Computed values

At the DFT-r2SCAN level, $\mathrm{Si_{C}}$ (5-fold site) in Al2 C5 Hf2 Ti2 (No. 166) (1 in 15) (remark: doubtful: the cells may differ in a second way, such as a distortion that only some of them made, so their differences needn't come from the stated change) shows a D(E) averaged from about 0.4 eV below to about 0.4 eV above E$_{F}$ of 0.275 states/eV per atom.
At the DFT-HSE06 level, $\mathrm{Mn_{Ta}}$ (8-fold site) in Al1 Ru4 Ta3 (No. 166) (1 in 12) shows a D(E) averaged from about 0.4 eV below to about 0.4 eV above E$_{F}$ of 0.412 states/eV per atom and a largest local spin magnetic moment μ$_{spin}$ of 4.307 μB.
According to MGGAC, Dy1 Ga4 Ti2 (No. 139) has a D(E) averaged from about 0.4 eV below to about 0.4 eV above E$_{F}$ of 0.821 states/eV per atom, a spin polarization P close to the Fermi level of -34.55 % and a largest local spin magnetic moment μ$_{spin}$ of 4.824 μB.
At the optB88-vdW level, $\mathrm{Sb_{Ge}}$ in Ge1 La2 Ni4 P3 (No. 115) (1 in 4) shows a D(E) averaged from about 0.4 eV below to about 0.4 eV above E$_{F}$ of 0.553 states/eV per atom.
At the DFT-PBEsol level, Sc4TiAl3 (P4/mmm) shows a D(E) averaged from about 0.4 eV below to about 0.4 eV above E$_{F}$ of 0.783 states/eV per atom, a spin polarization P close to the Fermi level of 8.28 % and a largest local spin magnetic moment μ$_{spin}$ of 1.653 μB.
At the r²SCAN+SOC level, $\mathrm{In_{Sn}}$ in Ca5 Sb1 Sn2 (No. 69) (1 in 8) shows a D(E) averaged from about 0.4 eV below to about 0.4 eV above E$_{F}$ of 0.358 states/eV per atom.
At the v2-sregTM level, Ga1 Mn1 Pd14 (No. 123) shows a D(E) averaged from about 0.4 eV below to about 0.4 eV above E$_{F}$ of 1.167 states/eV per atom, a spin polarization P close to the Fermi level of -1.81 % and a largest local spin magnetic moment μ$_{spin}$ of 3.966 μB.
According to DFT-PBEsol, Fe2 S2 Tl1 (No. 139) has a D(E) averaged from about 0.4 eV below to about 0.4 eV above E$_{F}$ of 0.440 states/eV per atom.
At the DFT-PBEsol level, $\mathrm{As_{Ge}}$ in FeB-type zirconium monogermanide (1 in 16) shows a D(E) averaged from about 0.4 eV below to about 0.4 eV above E$_{F}$ of 0.327 states/eV per atom.
At the rev-vdW-DF2 level, $\mathrm{V_{Pt}}^{0}$ (next to 5 Al, 3 Cu and 3 Pt) in Al3 Cu3 Pt4 (No. 156) (30-atom cell) shows a D(E) averaged from about 0.4 eV below to about 0.4 eV above E$_{F}$ of 0.373 states/eV per atom.
At the DFT-r2SCAN level, $\mathrm{Al_{Zn}}$ in Au2 Pt1 Zn1 (No. 99) (25% Al) shows a D(E) averaged from about 0.4 eV below to about 0.4 eV above E$_{F}$ of 0.279 states/eV per atom.
According to HISS, a neutral Y interstitial in CaY2Te3 (P-3m1) (24-atom cell) has a D(E) averaged from about 0.4 eV below to about 0.4 eV above E$_{F}$ of 0.402 states/eV per atom.